DFT results

We ran PBEsol ΔSCF on r2SCAN+rVV10 geometries on a surface Hf atom (bonded to 4 F and 4 O; 2.2 Å below the adsorbate-free surface's top heavy atom) beside intact adsorbed PH3 on fluorinated monoclinic HfO₂(1̄11) surface (18.3 F/nm²) (areal coverage of 0.76 per square nanometer) (remark: its lab check passed, but had no case like this; the surface is metastable, as it has a lower form; a bond of the surface opens; less sure for a transition metal in a compound) and found that its Hf 4f7/2 chemical shift referenced to the substrate's own Hf 4f7/2 line is 0.95 eV.